{"compound": "amorphous SiOCN with 11% H (modelled as Si40O40N18C10H14)", "system": "reaction Si-C + HCl → Si-Cl + H-C of one molecule with one Si-C bond, at one 2.03 Å bond picked for a low transition state, with the attacked Si bonded to 1 O, 1 N and 2 C, and the leaving C to 4 Si at angles of 99°, 115° and 116° to the bond", "method": "PBE0-D3(BJ) on r2SCAN+rVV10 geometries", "remark": "barely checked against measurements; the glass is a bond-switching model; probably about 0.2 eV too low, to judge by coupled cluster on molecules; the highest of 2 saddles", "ETS (vs. free gas + empty glass) [eV]": 0.94, "barrier to reaction from the molecule's energetically most favourable state beside the bond [eV]": 1.51}
{"compound": "amorphous Si₅₂N₅₆H₁₆ (a model of Si-rich SiN:H at 13 at.% H concentration)", "system": "reaction Si-Si + HCl → Si-Cl + H-Si of one molecule with one Si-Si bond, at one 2.43 Å bond picked for a low transition state, with the attacked Si bonded to 3 N and 1 Si, and the leaving Si to 1 H, 2 N and 1 Si at angles of 106°, 110° and 117° to the bond", "method": "PBE0-D3(BJ) on r2SCAN+rVV10 geometries", "remark": "barely checked against measurements; the glass is a bond-switching model; probably about 0.2 eV too low, to judge by coupled cluster on molecules; the highest of 2 saddles; the attacked bond doesn't fully break; a higher saddle may lie on the way", "ETS (vs. free gas + empty glass) [eV]": 0.78, "barrier to reaction from the molecule's energetically most favourable state beside the bond [eV]": 1.28}
{"compound": "amorphous LaAlO₃ network", "system": "reaction Al-O + H2 → Al-H + H-O of one molecule with one Al-O bond, at one 1.76 Å bond picked for a low transition state, with the attacked Al bonded to 4 O, and the leaving O to 1 Al and 3 La at angles of 84°, 123° and 131° to the bond", "method": "PBE0-D3(BJ) on r2SCAN+rVV10 geometries", "remark": "barely checked against measurements; a learned potential made the glass; other bonds change too; probably about 0.2 eV too low, to judge by coupled cluster on molecules; the search is unsure in glasses with a metal; the attacked bond doesn't fully break; a higher saddle may lie on the way", "ETS (vs. free gas + empty glass) [eV]": 0.92}
{"compound": "amorphous SrTiO₃ network", "system": "reaction Sr-O + H2 → Sr-H + H-O of one molecule with one Sr-O bond, lowest found in a search over such bonds", "method": "PBE0-D3(BJ) on r2SCAN+rVV10 geometries", "remark": "barely checked against measurements; a learned potential made the glass; probably about 0.2 eV too low, to judge by coupled cluster on molecules; the search is unsure in glasses with a metal; reducing the cations instead may be far more favourable; the attacked bond doesn't fully break", "ETS (vs. free gas + empty glass) [eV]": 0.14}